First-principles data

Task: estimate the rev-vdW-DF2//r2SCAN+rVV10 result for the reaction Zr* + 4 F* + iPrOH(g) → Zr vacancy + ZrF3(OiPr)(g) + HF(g) at a top Zr atom (originally bonded to 6 F; already out on the surface, 6.4 Å from its lattice site) on surface-fluorinated monoclinic ZrO₂(1̄11) (F coverage: 18.0 atoms/nm²) (after surface restructuring, in a cell of 1.33 nm²) (remark: r2SCAN+rVV10 missed its lab check on which materials etch; the surface has many rebuilt forms, and lower ones may exist; the surface is metastable, as it has a lower form).
Answer: energy change of the overall reaction per etched atom 2.33 eV

Task: estimate the RPBE//r2SCAN+rVV10 result for the etch reaction ScF3(s) + 2 iPrOH(g) → ScF(OiPr)2(g) + 2 HF(g) of ScF₃ (bulk) (space group Pm-3m) (remark: only r2SCAN+rVV10 has a lab check's verdict).
Answer: energy change of the overall reaction per etched atom 3.61 eV

Q: What does rev-vdW-DF2//r2SCAN+rVV10 give for the reaction Al* + 3 F* + 3 CH3SH(g) → Al vacancy + Al(SCH3)3(g) + 3 HF(g) at a top Al atom (originally bonded to 3 F and 3 O) on fluorinated α-phase Al₂O₃(0001) with 10.2 F per square nanometre (after surface restructuring, in a cell of 1.37 nm²) (remark: r2SCAN+rVV10 missed its lab check on which materials etch; the surface has many rebuilt forms, and lower ones may exist)?
A: The energy change of the overall reaction per etched atom is 6.29 eV.

Task: estimate the HSE06-D3(BJ)//r2SCAN+rVV10 result for the reaction Zr* + 4 F* + HI(g) → Zr vacancy + ZrF3I(g) + HF(g) at a top Zr atom (originally bonded to 6 F) on amorphous form of ZrF₄ (periodic surface cell, 1.39 nm² in area) (remark: r2SCAN+rVV10 missed its lab check on which materials etch; one site of one small amorphous model).
Answer: energy change of the overall reaction per etched atom 2.97 eV

Q: What does ωB97M-V//r2SCAN+rVV10 give for the reaction Sr* + 2 F* + 2 Si(CH3)3(OCH3)(g) → Sr vacancy + Sr(OCH3)2(g) + 2 SiF(CH3)3(g) at a top Sr atom (originally bonded to 7 F) on SrF2(111) (1.29 nm² cell) (remark: r2SCAN+rVV10 missed its lab check on which materials etch)?
A: The energy change of the overall reaction per etched atom is 7.25 eV.

Task: estimate the HSE06-D3(BJ)//r2SCAN+rVV10 result for the reaction Al* + 3 F* + 2 Hacnac(g) → AlF(acnac)2(g) + 2 HF(g) (acnac = 4-iminopent-2-en-2-olate) at the added Al atom (originally bonded to 5 F) on α-AlF₃ (011̄2) surface with one additional AlF₃ unit on it (periodic surface cell, 1.92 nm² in area) (remark: r2SCAN+rVV10 missed its lab check on which materials etch).
Answer: energy change of the overall reaction per etched atom 2.29 eV

Q: What does ωB97M-V//r2SCAN+rVV10 give for the reaction Sn* + 4 F* + 3 NH3(g) → Sn vacancy + SnF(NH2)3(g) + 3 HF(g) at a top Sn atom (originally bonded to 5 O and 1 F) on fluorinated rutile SnO2(110), with 9.3 F per nm² (1.29 nm² cell) (remark: r2SCAN+rVV10 missed its lab check on which materials etch; sensitive to the slab's thickness)?
A: The energy change of the overall reaction per etched atom is 7.26 eV.

Q: What does rev-vdW-DF2//r2SCAN+rVV10 give for the reaction Hf* + 4 F* + 3 H2(g) → Hf vacancy + HfH3F(g) + 3 HF(g) at a top Hf atom (originally bonded to 6 F) on HfF₄ (1̄11) surface (periodic surface cell, 1.78 nm² in area) (remark: r2SCAN+rVV10 missed its lab check on which materials etch)?
A: The energy change of the overall reaction per etched atom is 9.17 eV.

Task: estimate the HSE06-D3(BJ)//r2SCAN+rVV10 result for the etch reaction CdF2(s) + 2 HI(g) → CdI2(g) + 2 HF(g) of CdF₂ (bulk) (space group Fm-3m) (remark: only r2SCAN+rVV10 has a lab check's verdict).
Answer: energy change of the overall reaction per etched atom 0.18 eV

Task: estimate the rev-vdW-DF2//r2SCAN+rVV10 result for the reaction Sn* + 4 F* + 3 NH3(g) → Sn vacancy + SnF(NH2)3(g) + 3 HF(g) at a top Sn atom (originally bonded to 6 F) on SnF4(001) (1.65 nm² cell) (remark: r2SCAN+rVV10 missed its lab check on which materials etch).
Answer: energy change of the overall reaction per etched atom 4.59 eV

Task: estimate the RPBE//r2SCAN+rVV10 result for the reaction Ga* + 3 F* + 3 SiI4(g) → GaI3(g) + 3 SiFI3(g) at the added Ga atom (originally bonded to 6 F) on GaF₃(011̄2) with a single GaF₃ unit added (periodic surface cell, 2.01 nm² in area) (remark: r2SCAN+rVV10 missed its lab check on which materials etch).
Answer: energy change of the overall reaction per etched atom -2.19 eV

Q: What does RPBE//r2SCAN+rVV10 give for the etch reaction LaCl3(s) + 3 CH3SH(g) → La(SCH3)3(g) + 3 HCl(g) of LaCl₃ (bulk) (space group P63/m) (remark: only r2SCAN+rVV10 has a lab check's verdict)?
A: The energy change of the overall reaction per etched atom is 4.18 eV.

Task: estimate the ωB97M-V//r2SCAN+rVV10 result for the etch reaction LaF3(s) + PEt3(g) → LaF3(PEt3)(g) of LaF₃ (bulk) (space group P-3c1) (remark: only r2SCAN+rVV10 has a lab check's verdict).
Answer: energy change of the overall reaction per etched atom 3.77 eV

Q: What does ωB97M-V//r2SCAN+rVV10 give for the reaction Ca* + 2 F* + 2 HBr(g) → Ca vacancy + CaBr2(g) + 2 HF(g) at a top Ca atom (originally bonded to 7 F) on CaF2(111) (1.52 nm² cell) (remark: r2SCAN+rVV10 missed its lab check on which materials etch)?
A: The energy change of the overall reaction per etched atom is 5.91 eV.